Simulation summary

Compound & Space group & Method & La 5d partial density of states at the Fermi level per eV per La atom & La 4f partial density of states at the Fermi level per eV per La atom & Rh 4d partial density of states at the Fermi level per eV per Rh atom & Au 5d partial density of states at the Fermi level per eV per Au atom \\
\hline
tetragonal La$_8$RhAu$_5$ & I-4, #82 & r2SCAN & 1.54 & 0.16 & 0.24 & 0.087 \\